MgRh4Ge6(0 0 1) surface [I-42m], 9.0 Å thick by rev-vdW-DF2 => average DOS within approximately ±0.2 eV of the Fermi level 0.447 states/eV per atom
La3Y12Sc [P4/mmm], neutral V_La (site 2 of 2), 32-atom cell, μi = μi(pure element) by hybrid DFT (HSE06) (remark: doubtful: it includes the strain energy of another functional's geometry) => formation enthalpy 1.8 eV